Computed values

| Formula | Case | Theory | Remark | Initial-state In 1s core-level binding energy shift relative to the In average in the defect-free film [eV] | In 1s binding energy shift in the initial-state approximation, relative to the same atom without the defect [eV] |
|---|---|---|---|---|---|
| amorphous InGaZnO4 (cooled at 3 K/ps) | In atom (bonded to 6 O; to 5 O without the defect; 2.49 Å from the defect) at an O vacancy (charge +2; the missing O was bonded to 2 In and 2 Ga; nearest metals Ga at 2.0 Å, Ga at 2.3 Å, In at 2.5 Å, In at 2.5 Å and Ga at 3.0 Å) | r²SCAN | not checked against measurements; a learned potential made the glass; without the cell's charged background, about 0.2 eV higher per unit of positive charge; with the core hole its sign may differ | 0.21 | 0.48 |